Computed values

[r2SCAN+rVV10] bare (001) surface of C54-TiSi2, surface Si atom (bonded to Si and Ti, and to 2 O of the adsorbate; 0.4 Å above the adsorbate-free surface's top heavy atom) beside reacted O2 (split into 2 × O (on Si and Ti)), coverage 0.64 per nm² (remark: the thin slab distorts; the surface is metastable, as it has a lower form; other products may be lower): d_Si-Si = 2.59 Å, interatomic distance between bonded Si and Ti atoms = 2.74 Å, min. Si-O bond length (O in adsorbate) = 1.67 Å, longest surface–adsorbate Si–O bond = 1.77 Å
[HSE06 at r2SCAN's lattice] Si, Si interstitial complexed with substitutional As, charge +1, C1 but nearly Cs symmetry (remark: the structure may be metastable in r2SCAN; further local modes may be missing): minimum Si–Si distance at the defect (64-site cell, 1 k-point) = 2.305 Å
[r2SCAN+rVV10] Si0.5Ge0.5(100) with OH and H coadsorbed at the Si and Ge sites, respectively, of every dimer, on alternate sides of the row, surface Si atom (bonded to Si and Ge, and to 2 O of the adsorbate; 1.3 Å below the adsorbate-free surface's top heavy atom) beside reacted H2O2 (split into O (on Si), OH (on Si) and H2O (with OH from the slab, with no bond to the surface)), coverage 0.82 per nm² (remark: one random arrangement of the alloy; other products may be lower): d_Si-Si = 2.35 Å, interatomic distance between bonded Si and Ge atoms = 2.46 Å, min. Si-O bond length (O in adsorbate) = 1.64 Å, longest surface–adsorbate Si–O bond = 1.65 Å